Calculated properties

* Zr-Ti-Zn compound Zr₂TiZn₃ (space group No. 123): PET-MAD-S 1.6 (machine-learned potential) volume 17.3 Å³/atom
* La3Au8In3 (space group P-1), neutral Au vacancy (5-fold site), 28-atom cell, from the pure elements: HSE06 (remark: doubtful: it includes the strain energy of another functional's geometry) defect formation energy 0.79 eV
* Ta-Nb compound Ta₅Nb₃ (space group No. 123), (110)-oriented surface, 7.0 Å film: r2SCAN (remark: doubtful) density of states within about 0.2 eV of the Fermi level 1.282 states/eV per atom
* CrNbCN (space group P4/mmm): OFR2 density of states within about 0.4 eV of the Fermi level 0.358 states/eV per atom, largest spin moment on one atom 2.550 μB